First-principles data

formula  symmetry  case  method  remark  formation energy [eV]
MgZnAl4O8  R3m  neutral Zn vacancy, 56-atom cell, from the pure elements  DFT-PBEsol  -  5.06
Sr₂Pd₄Ge₃Si  P4̄m2, #115  neutral vacant strontium site, vs. pure elements, 30 atoms/cell  hybrid DFT (HSE06)  doubtful: it includes the strain energy of another functional's geometry  3.72